We ran DFT-PBEsol on the band of the O-H stretch of OH bonded to Ga and In (one mode per cell) at the reacting site after the step O-SiH2(NHtBu)* + H2O → O-SiH2(OH)* + tBuNH2 (earlier: SiH2(NHtBu)2 binds at O-H and loses NHtBu as tBuNH2) on a-InGaZnO4 surface at a coverage of 6.9 OH/nm² (cell area 1.2 nm²) (remark: one small patch, and a learned potential made the glass; the product may have lower forms) and found that its mean internuclear distance r of the bonds taking part in the stretch is 0.977 angstrom.
When an O atom (bonded to 3 Al at 1.73 to 1.90 Å; 2.8 Å from the defect's centre; 3.5 Å into the amorphous Al2O3 from the electrode's outer plane) at interstitial O (1.7 Å into the amorphous Al2O3 from the electrode's outer plane) in a stack of sandwich of non-crystalline Al2O3 between TiN(001) slabs (oxygen content raised by 5.2 atoms per nm²) is calculated with LAK ΔSCF on r²SCAN geometries (remark: atoms' shifts narrowly missed their lab check; one small model of the interface; the stack has a lower, rebuilt form; includes a wider rearrangement of the stack; atoms move off their sites; the oxide's binding energies are probably too high), the O 1s BE (vs. EF, calibrated to one measured line) is 530.53 eV.
When C on O's site next to Si on Al's site in alpha-Al2O3 (R-3c) (charge 0, spin 1/2, about C1 symmetry, nucleus: O with 4 Al at 1.86 to 1.97 Å, 2.73 Å from the atom with the most spin) is calculated with DFT-HSE06, the spin-up minus spin-down p occupation in the atom's PAW sphere is 0.027 electrons.
We ran PBEsol on HSE06 geometries on a N_O-Zr_La pair in hexagonal lanthanum sesquioxide (P-3m1, trigonal) (charge +1, spin 1/2, on the O site with 6 La at a mean 2.73 Å, about C1 symmetry, nucleus: Zr with 5 O at 2.05 to 2.22 Å and 1 N at 2.34 Å, part of the defect, 2.34 Å from the atom with the most spin) (remark: this charge is never the stable one; the isotropic part lacks core polarization) and found that its Zr-91 spin-dipolar hyperfine constant A_dip (A∥ = A_iso + 2A_dip) is -0.70 MHz.